Computed values

a free-standing (101) film of 6 cation layers cut from rutile (P42/mnm) GeO2, 2×1 cell, with 2 × (O replaced by 2 F) on each face per 46 Å² cell by PBEsol on r2SCAN+rVV10 geometries (remark: not checked against measurements) → γ_surf (mean of both faces, relative to the crystal and free HF and H2O at 0 K) 0.61 J/m2, E_rel (ref. bulk P42/mnm rutile + free HF + free H2O, T = 0 K) 146.2 meV per cation, ΔE_rxn per O exchanged for 2 F (clean-slab reference, HF consumed, H2O formed, negative if favored) -1.446 eV, magnitude of the vacuum-level step across the film 0.00 eV
free-standing (010) slab of antipolar orthorhombic (Pbca) HfO2 with 6 cation layers, indexed with a = 10.0 Å, b = 5.2 Å, c = 5.0 Å, 2 × (O → NH) per 50 Å² on each surface by one-shot HSE06 on r2SCAN+rVV10 orbitals and geometries (remark: not checked against measurements) → γ_surf (mean of both faces, relative to the crystal and free NH3 and H2O at 0 K) 2.28 J/m2, E_form referenced to monoclinic P21/c bulk and free molecular NH3 and H2O at 0 K 653.8 meV per cation, E(parent bulk) − E(monoclinic P21/c bulk) 56.9 meV per cation
free-standing (100) slab of antipolar orthorhombic (Pbca) Hf0.5Zr0.5O2 with 6 cation layers, 1 NH3 adsorbed on each side of the slab per 27 Å² cell, Hf and Zr on alternating planes, indexed to a 10.0 × 5.2 × 5.1 Å bulk cell by PBEsol on r2SCAN+rVV10 geometries (remark: not checked against measurements) → γ_surf (mean of both faces, relative to the crystal and free NH3 at 0 K) 0.93 J/m2, total energy referenced to the bulk monoclinic (P21/c) crystal and isolated NH3 molecules at T = 0 K 296.0 meV per cation, E(parent bulk) − E(monoclinic P21/c bulk) 40.9 meV per cation
6-cation-layer free-standing (100) slab of α-PbO2-structured TiO2 (Pbcn), indexing cell 4.5 Å × 5.5 Å × 4.9 Å, H2O uptake of 3 per 27 Å² per side by r2SCAN+rVV10 (remark: this method missed its lab check) → γ_surf (mean of both faces, relative to the crystal and free H2O at 0 K) -0.41 J/m2, mean H2O uptake energy per molecule, relative to the adsorbate-free film (negative if downhill) -1.191 eV
freestanding (110)-oriented ZrO2 thin film 4 cation layers thick, cut from the ferroelectric orthorhombic Pca2_1 phase, polar axis along c, clean surfaces by HSE06 on r2SCAN+rVV10 geometries (remark: not checked against measurements; it may have no barrier to the lower form; only metastable) → γ_surf (mean of both faces) 1.45 J/m2, E_rel (reference: bulk monoclinic P21/c) 905.4 meV per cation, magnitude of the vacuum-level step across the film 0.00 eV
Pt (space group Fm-3m), (112) surface, unreconstructed, vicinal to (111) by DFT (PBEsol) (remark: not checked against measurements) → γ_surf 2.08 J/m2 [experimental value: Pt (Fm-3m): mean surface energy 2.28 J/m² (solid at melting point)]